Calculated properties

| Formula | Space group | Case | Theory | Remark | Result |
|---|---|---|---|---|---|
| amorphous InGaZnO4 with 6.9 OH per nm² | - | band of the Ga-O stretch of OH bonded to Ga (one mode per cell) at the reacting site before the step O-SnMe3* + H2O → O-SnMe2(OH)* + CH4 (earlier: SnMe4 binds at O-H and loses Me as CH4), 1.2 nm² cell | r2SCAN+rVV10 | not checked against measurements; one small patch, and a learned potential made the glass | out-of-plane IR intensity per cell 12 km/mol |
| elemental ruthenium (Ru) | #194 | pair of substitutional Al and P atoms on the Ru sublattice, separated by 2.90 Å, their lattice sites by 2.65 Å, 2 host atoms adjacent to both, 96-site supercell | DFT (r2SCAN) | - | relaxation volume difference ΔΩ_rel (pair minus sum of isolated defects) 0.3 Å³; maximum host-atom displacement 0.04 Å; q_Bader(Al) 1.98 e; shortest aluminum-ruthenium distance 2.65 Å; Al off-site displacement 0.04 Å; q_Bader(P) -0.37 e |
| amorphous Ga-Zn oxide (Ga:Zn = 5:1) | - | O atom (neighbours Ga at 1.80 Å (which has 4 O), Ga at 1.92 Å (6 O), Zn at 1.95 Å (4 O)), defect-free, quenched sample 7 | DFT (r2SCAN) | not checked against measurements; a learned potential made the glass | initial-state chemical shift of the O 1s binding energy from its mean in the defect-free film -0.33 eV |
| Hf0.5Zr0.5O2 (polar orthorhombic Pca2₁) doped with Er on 6.25% of the cation sublattice and charge-balanced by vacancies on 1.56% of O sites | - | film orientation (111), biaxial strain +2%, one Hf15Zr15Er2O63 SQS, switching path: uniform, via tetragonal | DFT-PBEsol | not checked against measurements | ΔEsw (switching barrier) 30.7 meV per formula unit; energy offset of the reversed-polarization state from the starting state, without dopant migration 8.7 meV per formula unit; half of the polarisation reversal 2P_s along the c-axis 44.2 μC/cm2 |
| germanium (Ge) | #227 | titanium replacing germanium at the Shockley partial of 90° character, Burgers vector 1/6⟨112⟩, line along ⟨110⟩, glide plane (111), core structure: glide set, with the single-period reconstruction, one defect per 16.1 Å of line | DFT (r2SCAN) | this method missed its lab check in Si; the clean core has a lower form, which was corrected for | defect–dislocation binding energy at midgap EF, q = 0 at the core and q = -1 in the bulk, positive for attraction 1.37 eV; dislocation binding energy of the defect with charge 0, positive if attractive 1.18 eV; dislocation binding energy of the defect with charge -1, positive if attractive 1.38 eV |
| Mo/N-terminated β-Mo2N(001) with adsorbed Mo(PF3)5 | - | - | rev-vdW-DF2 | some starts fell apart, so it may be short-lived | d_min(Mo_ads-Mo_surf) 3.39 Å; closest F(ads)–Mo(surf) contact 2.27 Å; longest Mo–P bond in the adsorbed species 2.34 Å; longest F–P bond in the adsorbed species 1.68 Å |
| interstitial carbon close to the interface of Al2O3 with the (0001) face of 4H-SiC | - | 0.7 Å into the amorphous Al2O3 from interface 1, the Si face, (0001), of 4H-SiC against Al2O3, bonded to 1 C + 3 Si at charge +2, bonded to 4 Si at charge -2 | hybrid DFT (HSE06) | one site in one model; includes a wider rearrangement of the stack; the defect moves or rebonds away from this site; not converged with the cell's size; its depth differs with its charge; this method missed its lab check; includes rebonding | mass-weighted atomic displacement on charge capture or emission, ΔQ (+2/-2) 19.4 amu^½ Å |
| aluminium nitride (AlN) | - | Si-Y pair (SiAl–YAl), charge 0, spin 1/2, about C1 symmetry, nucleus: Y with 5 N at 2.15 to 2.92 Å, part of the defect, 2.96 Å from the atom with the most spin | r2SCAN on HSE06 geometries | - | local spin population from Voronoi analysis 0.181 electrons |